First-principles data

According to RPBE//r²SCAN+rVV10, the removal of one surface atom as HfF4(g) on fluorinated monoclinic-phase HfO2(-111) in a rearranged configuration carrying F, with O atoms replaced at an areal density of 0.8 nm⁻², each by 2 F (surface area of 1.31 nm² per cell) (remark: not checked against measurements; a rebuilt layer, which a real surface needn't reach; an upper bound) has a removal energy at the easiest site found, with any ligands taken from the surface of 1.17 eV.